Simulation summary

Formula, Symmetry, System, Functional, Remark, Result
CoSn, No. 221, fixed CoAl cell, SevenNet-0 (machine-learned potential), -, modulus of rigidity (Hill average) 132.1 GPa; E_Hill 358.9 GPa; elastic tensor component C11 554.8 GPa; elastic tensor component C12 354.8 GPa; elastic tensor component C44 159.2 GPa; ν_H 0.358
Sc2MnFeIr2Al2, No. 115, -, DFT-PBEsol, without LO-TO splitting, highest Γ-point phonon frequency 346 cm^-1